Q: What does DFT-PBEsol give for orthorhombic Sn3PbTe3Se (Amm2) (remark: doubtful: the cell and its end members may not have kept one structure)?
A: The alloy formation enthalpy from the Cmmm parent compounds PbSn3Te4 and PbSn3Se4 is 7.768 meV per atom.

Task: estimate the DFT-HSE06 result for orthorhombic Sn3PbTe2Se2 (Cmmm) (remark: doubtful: it includes the strain energy of another functional's geometry).
Answer: alloy formation enthalpy from the Cmmm parent compounds PbSn3Te4 and PbSn3Se4 38.87 meV per atom